{"formula": "CuEuTeF", "sg": "P4/nmm", "case": "temperature: 300", "xc": "Boltzmann equation in the hybrid HSE06", "HSE06 mean relative line width of the phonon modes at room temperature from the Peierls-Boltzmann equation [%]": 9.15}
{"formula": "ScAsS", "sg": "Pnma", "case": "temperature: 300", "xc": "Boltzmann equation in the hybrid HSE06", "HSE06 mean relative line width of the phonon modes at room temperature from the Peierls-Boltzmann equation [%]": 0.90, "wave-like tunneling fraction of κ_L at room temperature from the Boltzmann transport equation with HSE06 [%]": 2.20}
{"formula": "iron iridium oxide (FeIrO4)", "sg": "I4_1md", "case": "temperature: 300", "xc": "Boltzmann equation in the hybrid HSE06", "HSE06 mean relative line width of the phonon modes at room temperature from the Peierls-Boltzmann equation [%]": 1.20, "wave-like tunneling fraction of κ_L at room temperature from the Boltzmann transport equation with HSE06 [%]": 2.02}
{"formula": "intermetallic Li2Ga7", "sg": "R3m", "case": "temperature: 300", "xc": "Boltzmann equation in the hybrid HSE06", "HSE06 mean relative line width of the phonon modes at room temperature from the Peierls-Boltzmann equation [%]": 5.33, "wave-like tunneling fraction of κ_L at room temperature from the Boltzmann transport equation with HSE06 [%]": 19.36}
{"formula": "tin telluride (Sn2Te3)", "sg": "Pnma", "case": "temperature: 300", "xc": "Boltzmann equation in the hybrid HSE06+D3", "remark": "relaxed again to an a axis 11% shorter than its try's", "HSE06 mean relative line width of the phonon modes at room temperature from the Peierls-Boltzmann equation [%]": 3.19, "wave-like tunneling fraction of κ_L at room temperature from the Boltzmann transport equation with HSE06 [%]": 17.54}
{"formula": "Sc2SiTe", "sg": "P6_3/mmc", "case": "temperature: 300, grain: 20", "xc": "Boltzmann equation in the hybrid HSE06", "HSE06 mean relative line width of the phonon modes at room temperature from the Peierls-Boltzmann equation [%]": 0.75, "wave-like tunneling fraction of κ_L at room temperature from the Boltzmann transport equation with HSE06 [%]": 1.16}